Calculated properties

Calculations on an O atom (bonded to 3 In and 1 Zn; to 3 In without the defect; 3.72 Å from the defect) at an O vacancy (charge 0; the missing O was bonded to 3 In; nearest metals In at 2.0 Å, Zn at 2.2 Å, In at 2.4 Å, In at 2.5 Å and In at 2.9 Å) in amorphous mixed oxide of indium, gallium and zinc in the atomic proportions 5:1:3 with r2SCAN meta-GGA (remark: not checked against measurements; a learned potential made the glass; the structure isn't a minimum in HSE06; it may ionize in a larger cell; with the core hole its sign may differ) yield an O 1s binding energy shift without final-state effects, relative to the O average in the defect-free film of 0.07 eV and an O 1s BE shift (initial state only, same atom, defective minus pristine) of 0.33 eV.

With ωB97M-V//ωB97X-D3(BJ), we obtain for gaseous MoO2Cl(AsH3) (name: (arsine)chlorodioxomolybdenum) (remark: not checked against measurements) an adiabatic ionisation energy of 7.68 eV.

With transition-state theory on RPBE with r2SCAN+rVV10's prefactor, we obtain for a lone Cu ad-atom on Pt(111) (remark: the same calculation in r2SCAN+rVV10 missed its lab check on barriers; only a scale, as the barrier is under 3 kT) a site-to-site jump frequency per path along the easiest direction at 400 °C of 1.5e+11 s⁻¹.

With PBEsol ΔSCF on r2SCAN+rVV10 geometries, we obtain for a Cl atom (bonded to Mo, and to In of the surface) of intact adsorbed MoO2Cl2 on bare a-InGaZnO4 (θ = 0.86 nm⁻²) (remark: not checked against measurements; one small patch, and a learned potential made the glass; partly dissociated, with a bond stretched by over 18%; at best metastable, as a reacted form is lower) a Cl 2p3/2 XPS chemical shift referenced to the Cl atom bonded to Mo in the free MoO2Cl2 molecule of -1.79 eV.

Calculations on gaseous Cl2O (name: dichlorine monoxide) with ωB97X-D3(BJ) yield a harmonic wave number ν̃ of vibration 1 of 3 in order of increasing energy of 313 cm-1, a harmonic wave number ν̃ of vibration 2 of 3 in order of increasing energy of 706 cm-1 and a harmonic wave number ν̃ of vibration 3 of 3 in order of increasing energy of 791 cm-1.

Calculations on the gas-phase reaction TeH(OMe) → TeH + OMe with a collision-limit estimate on ωB97M(2)//PBE0-D3(BJ) (remark: not checked against measurements; spin-orbit coupling is treated only roughly) yield an upper-bound log10 k(p→∞) at 200 °C, with k in s⁻¹ of -5.5, an upper-bound log10 k(p→∞) at 300 °C, with k in s⁻¹ of -1.6 and an upper-bound log10 k(p→∞) at 400 °C, with k in s⁻¹ of 1.1.

Calculations on a C atom (bonded to 3 H and Al; one of 2 alike) of intact adsorbed AlMe2Cl on (101)-oriented α-cristobalite SiO2 with surface concentrations of 2.4 × 10¹⁴ OSi(CH3)3/cm² and 2.4 × 10¹⁴ OH/cm² (θ = 0.61 nm⁻²) with PBEsol ΔSCF on r2SCAN+rVV10 geometries (remark: its lab check passed, but had no case like this; one of several forms of this termination) yield an EB(C 1s) (adsorbate-free surface E_vac = 0, calibrated to one experimental line) of 288.09 eV.

With ωB97M-V//ωB97X-D3(BJ), we obtain for gaseous Nb(NH2)2 (name: diamidoniobium) (remark: the doublet is spin-contaminated, so the true gap may differ much) an electronic spin-state splitting E_doublet − E_quartet of 0.31 eV.

With transition-state theory with Eckart tunneling on ωB97M-V//ωB97X-D3(BJ), we obtain for the vapor-phase conversion of SiBr4 and BH3 into SiHBr3 and BH2Br by exchange of ligands (remark: not checked against measurements) a log10 of the ratio of reaction rate to collision rate at 100 °C in the high-pressure limit of -12.5, a log10 of the ratio of reaction rate to collision rate at 200 °C in the high-pressure limit of -10.6, a log10 of the ratio of reaction rate to collision rate at 300 °C in the high-pressure limit of -9.4 and a log10 of the ratio of reaction rate to collision rate at 400 °C in the high-pressure limit of -8.6.

Calculations on polar orthorhombic Hf0.5Zr0.5O2 (space group 29) with cation-site Gd at 6.25% and compensating O vacancies on 1.56% of the O sublattice (on a (001) polar-phase template at +1% epitaxial strain, in its own energetically favored orientation, one Hf15Zr15Gd2O63 quasirandom configuration) with r2SCAN+rVV10 yield a Bader charge of Gd (average) of 2.20 e, a Bader charge of Hf (average) of 2.73 e, a Bader charge of Zr (average) of 2.69 e and a Bader charge of O (average) of -1.36 e.

With HSE06 hybrid DFT, we obtain for C on Si's site near the interface of SiO2 on the polar faces of 4H-SiC (3.2 Å into the 4H-SiC from interface 1, the Si face, (0001), of 4H-SiC against SiO2, at a site bonded to 4 C) (remark: one site in one model; shallow levels aren't counted) a stable charge state across the 4H-SiC band gap of 0.00 e.

With ωB97M-V/SMD//B3LYP-D4 with no outer waters and a literature proton hydration energy, we obtain for the reaction [Co(NH3)(H2O)5]³⁺ ⇌ [Co(NH3)(OH)(H2O)4]²⁺ + H⁺ in aqueous solution (remark: this method missed its lab check; the method's mean absolute error on like measurements is 4.1 log units) a pKa (25 °C) of -6.2 and a ΔrG⦵(25 °C) of -35.2 kJ/mol.

Calculations on the second transition state in the aqueous cleavage of the Ge-Si bond of Ge(SiH3)(OH)2-SiH3 (a cluster model of SiGe) by HF2⁻ (2 further explicit waters, etchant at 1 mol/L, associative path; at this point: Ge-Si breaks and 2 H transfers) with B3LYP-D4/C-PCM yield a Ge–Si_LG distance (LG: leaving group) of 3.513 Å and a modulus of the imaginary frequency ωi of 61 cm-1.

Calculations on the reaction Ni(acac)2* → Ni(CH3C(O)CC(CH3)O)(acac)* + H* on Al/Ni-terminated NiAl(110) precovered with 12.2 Al per nm² (1.64 nm² cell, acac: acetylacetonate) with harmonic transition-state theory on rev-vdW-DF2 (remark: this method missed its lab check on clean surfaces' barriers; an adsorbed state may be short-lived; may be too fast, as any rise to the separated fragments isn't counted) yield a log10 of the forward rate constant in s⁻¹ at 200 °C of 0.9, a log10 of the forward rate constant in s⁻¹ at 300 °C of 3.1 and a log10 of the forward rate constant in s⁻¹ at 400 °C of 4.6.

Calculations on the cadmium–rhenium neutral-atom pair in isolation (CM-frame energies, classical scattering off the repulsive wall of the lowest electronic state found) with scalar-relativistic r2SCAN (remark: not checked against measurements) yield a σm at 100 eV of 5.42 Å², a σm at 300 eV of 3.48 Å², a σm at 1000 eV of 2.03 Å² and a σm at 3000 eV of 1.15 Å².

With HSE06 on r2SCAN+rVV10 geometries, we obtain for Si-substituted HfO2 with the tetragonal P42/nmc structure and an Si cation fraction of 6.25% (on a (111) polar-phase template at +2% epitaxial strain, in its own energetically favored orientation, one Hf30Si2O64 quasirandom configuration) (remark: not checked against measurements; the tetragonal cell is distorted, and is tetragonal only on average) a calculated band gap (counting any defect levels) of 6.19 eV.

Calculations on a Cl interstitial complexed with a substitutional Sb impurity in silicon (Si) (spin state with total moment 1 μB for defect charge +1 and 0 μB for defect charge 0, metastable form of the defect at charge 0) with HSE06 hybrid DFT (remark: one charge is never the lowest (negative U); the pair isn't bound at some charges; one vibration describes it poorly; such values missed their lab check) yield a mean number of phonons emitted (Huang–Rhys factor) on relaxing in charge state +1 from the charge 0 geometry of 19, an effective phonon frequency ħΩ for charge state +1 in the +1/0 configuration coordinate diagram of 14 meV, a mean number of phonons emitted (Huang–Rhys factor) on relaxing in charge state 0 from the charge +1 geometry of 18, an effective phonon frequency ħΩ for charge state 0 in the +1/0 configuration coordinate diagram of 15 meV, a full width at half maximum of the emission band at 0 K for electron capture at charge +1 of 0.04 eV and a spectral width of the emission at T = 0 K (h⁺ capture, initial q = 0) of 0.07 eV.

With r2SCAN + transition-state theory with a kT/h prefactor, we obtain for regular Si–O bond near the interface between amorphous InGaZnO4 and amorphous SiO2 on top of it (0.1 Å into the amorphous InGaZnO4 from interface 2, total charge 0, reaction: Si-O + H2O → Si-OH + H-O) (remark: one path at one site in one model; not checked against measurements) a log10 of the forward rate constant (s⁻¹) from the ZPE-corrected barrier at 125 °C of -5.8 and a log10 of the forward rate constant (s⁻¹) from the ZPE-corrected barrier at 400 °C of 2.1.

With HSE06 at r2SCAN's lattice, we obtain for a H interstitial complexed with a Na-on-Cu substitution in cuprite cuprous oxide (charge 0, C1 but nearly Cs symmetry, local vibrational mode: the 3rd highest of 3) a harmonic vibrational frequency of 671 cm-1.

With TASK, we obtain for an O vacancy near the interface of HfO2 on SiO2 on Si(001) (2.7 Å into the amorphous SiO2 from interface 2, the first interface of SiO2 with HfO2, at a site bonded to 2 Si) (remark: one site in one model; one charge is only metastable; not converged with the cell's size; the same calculation in HSE06 missed its lab check) a (+2/0) charge transition level above the Si VBM of -0.29 eV.

Calculations on the gas-phase protolysis RhCl(CO)2 + HI → RhI(CO)2 + HCl with ωB97M-V//ωB97X-D3(BJ) (remark: this method missed its lab check on transition metals' reaction enthalpies) yield a ΔrH(298 K) of -28.0 kJ/mol, a Gibbs free energy of the products relative to the reactants at 100 °C and 1 bar of -26.6 kJ/mol, a Gibbs free energy of the products relative to the reactants at 200 °C and 1 bar of -26.1 kJ/mol, a Gibbs free energy of the products relative to the reactants at 300 °C and 1 bar of -25.6 kJ/mol and a Gibbs free energy of the products relative to the reactants at 400 °C and 1 bar of -25.0 kJ/mol.

With DD-PBE0, we obtain for an interstitial N2 molecule in a-InZnO with In:Zn = 2:1 (cavity-adjacent position occupied in the 0 charge state by molecular N2, with a 2.61 Å In–N bond and the second N uncoordinated by metal, εF at the CBM, chemical potential taken from N2 gas) (remark: a learned potential made the glass; not checked against measurements; without dispersion; one site in one model) a formation energy of the defect in the 0 charge state of 1.64 eV.

Calculations on an O atom (bonded to 1 Ga and 3 Zn; 2.94 Å from the defect) at interstitial H (charge -1; as H on metal; nearest metals Zn at 1.7 Å, Zn at 1.8 Å, Zn at 2.7 Å, Zn at 3.1 Å and Zn at 3.2 Å) in amorphous mixed oxide of indium, gallium and zinc in the atomic proportions 5:1:6 with HSE06 on r2SCAN geometries (remark: such values missed their lab check; a learned potential made the glass; usually not the lowest form at this charge) yield an oxygen-17 quadrupolar coupling C_Q of -3.68 MHz.

Calculations on the reaction TiCp(NH)Cl* → TiCp(NH)* + Cl* on N/Ti-terminated TiN(100) with rev-vdW-DF2 (remark: this method puts whole depositions too far uphill) yield a reaction energy at infinite separation of the adsorbed species of 0.87 eV.

Calculations on the gas-phase reaction TiEt4 + H2O → TiEt3(OH) + C2H6 with PBE0-D3(BJ) (remark: not checked against measurements) yield a ΔH_rxn at 298 K of -176.9 kJ/mol and a ΔS(298 K, 1 bar) for the reaction of -3 J/(mol K).

With r2SCAN+rVV10, we obtain for Br-covered Au(100) at a coverage of 17.8 Br atoms/nm², starting from the clean surface (surface unit cell of 1.34 nm²) (remark: a rebuilt layer, which a real surface needn't reach; from a provisional projection) an ICOHP_avg(Br–Au) for introduced Br bound to 2 Au (the highest of them more than 0.6 Å above that Br) of -1.74 eV and an average ICOBI-derived bond order between added Br and its bonded Au neighbors (2 in all, at least one more than 0.6 Å above it) of 0.29.

Calculations on Pca2₁ HfO2 with Zr on 50% of cation sites, the dopants filling neighbouring cation planes one after another along b (supercell of Hf16Zr16O64, σij = 0 for all components) with r2SCAN+rVV10 yield an average low-frequency dielectric constant at constant strain of 22.9, a static relative permittivity εr along the long axis a at constant strain of 20.0, an ε22(0), electronic plus ionic, at fixed strain of 24.8 and a κ along the polar axis c (static, fixed strain) of 23.9.

With r2SCAN ΔSCF, we obtain for an O atom (bonded to 3 Al at 1.78 to 1.82 Å; 2.7 Å from the defect's centre; 3.8 Å into the amorphous Al2O3 from the electrode's outer plane) at an O vacancy (3.9 Å into the amorphous Al2O3 from the electrode's outer plane) in a stack of amorphous Al2O3 between TiN(001) electrodes with 5.2 more O per nm² (remark: atoms' shifts narrowly missed their lab check; one small model of the interface; the stack has a lower, rebuilt form; the shift's zero is unsure by a few tenths of an eV) an O 1s core-level shift (CLS) referenced to the average binding energy 3 to 5.5 Å from the metal in amorphous Al2O3 with the defect absent of 1.03 eV.

Calculations on wurtzite ZnO with Mg on 16.7% of the cation sites ((0001) film at 0% biaxial strain, one quasi-random Zn40Mg8O48 cell, uniform polarization reversal through the layered hexagonal structure) with DFT (PBEsol) (remark: not checked against measurements) yield an activation barrier for ferroelectric switching of 221.4 meV per formula unit and an end-point energy difference of the switching path (final minus initial) at fixed dopant arrangement of -0.1 meV per formula unit.

Calculations on the reaction Si-C + NH3 → Si-NH2 + H-C of one molecule with one Si-C bond in organosilicate glass (SiCOH) with 25% of the bridging O atoms replaced by CH2 (Si32C16O48H32 supercell) (scission of one 1.86 Å bond chosen for its low-lying transition state, with 2 O and 2 C around the attacked silicon and 2 H and 2 Si around the leaving carbon, whose other bonds lie 105°, 106° and 126° from it) with transition-state theory on r2SCAN+rVV10 (remark: not checked against measurements; the glass is a bond-switching model; no tunnelling or back reaction) yield a base-10 logarithm of the ZPE-inclusive rate prefactor in s⁻¹ at 25 °C of 10.8, a lg k at 400 °C (rate constant k in s⁻¹, reactant molecule already beside the bond) of -4.9, a reaction rate per bond at 400 °C in equilibrium with a gas reservoir at 1 bar (log10 of the value in s⁻¹) of -7.6, a base-10 logarithm of the ZPE-inclusive rate prefactor in s⁻¹ at 400 °C of 10.1, a lg k at 900 °C (rate constant k in s⁻¹, reactant molecule already beside the bond) of 1.3 and a reaction rate per bond at 900 °C in equilibrium with a gas reservoir at 1 bar (log10 of the value in s⁻¹) of -2.1.

Calculations on gaseous W(PH3) (name: (phosphine)tungsten) with binary-encounter-Bethe (BEB) theory on Hartree-Fock orbitals with an ωB97M-V threshold (remark: not checked against measurements; its ionization threshold is unsure; Hartree-Fock's electronic state may differ from DFT's; a ground state's spin is unsure) yield a total electron-impact ionization cross section Q_ion(50 eV) of 11.5 Å², a total electron-impact ionization cross section Q_ion(70 eV) of 11.3 Å², a total electron-impact ionization cross section Q_ion(100 eV) of 10.4 Å², a total electron-impact ionization cross section Q_ion(200 eV) of 7.77 Å², a total electron-impact ionization cross section Q_ion(500 eV) of 4.37 Å² and a total electron-impact ionization cross section Q_ion(1000 eV) of 2.61 Å².

Calculations on one Kr atom in a-BN (sp²) (min.-energy site, 1 cell, d(center–nearest atom) = 3.19 Å in pristine glass, min. contact d(Kr···B) = 3.19 Å) with r2SCAN+rVV10 (remark: not checked against measurements; the glass is a bond-switching model) yield an energy of solution from the gas phase (negative if energetically favourable) of -0.43 eV and a zero-point correction to the dissolution energy of 0.01 eV.